## Zn₆AgPt₅ (#65), neutral platinum vacancy (VPt) (site 3 of 3), 36-atom cell, μi = μi(pure element)
r2SCAN results
E_form: 1.4 eV

## Al₅GaPAs₅ (#25), neutral aluminum antisite on the arsenic site (AlAs) (site 2 of 5), 24-atom cell, μi = μi(pure element)
HSE06 results
remark: doubtful: it includes the strain energy of another functional's geometry
E_form: 3.6 eV

## GaZn₃Pd₄Ba₂ (#115), neutral zinc vacancy (VZn) (4-fold site), 30-atom cell, μi = μi(pure element)
SG4 results
remark: doubtful: it includes the strain energy of another functional's geometry
E_form: 1.2 eV

## CuAuPtTi (#119), neutral copper antisite on the titanium site (CuTi), 32-atom cell, μi = μi(pure element)
vdW-DF results
remark: doubtful: it includes the strain energy of another functional's geometry
E_form: 0.7 eV

## GeO₂ (#46), neutral oxygen vacancy (VO) (site 2 of 3), 36-site supercell, μ_Ge at the Ge-rich limit
PET-OMat-S+D3(BJ) (machine-learned potential) results
E_form: 0.9 eV

## Pt₄HfS₂Se₈ (#164), neutral lithium interstitial (Liᵢ), 45-atom cell, μi = μi(pure element)
HSE06+D3(BJ) results
remark: doubtful: it includes the strain energy of another functional's geometry
E_form: -1.7 eV

## hollandite Cr₄KO₈, neutral nitrogen interstitial (Nᵢ), 26-atom cell, μi = μi(pure element)
HSE06 results
remark: doubtful: it includes the strain energy of another functional's geometry
E_form: 4.1 eV

## Mo₂WS₆ (#8), neutral sulfur vacancy (VS) (site 2 of 4), 36-atom cell, μi = μi(pure element)
N12 results
remark: doubtful: it includes the strain energy of another functional's geometry
E_form: 2.9 eV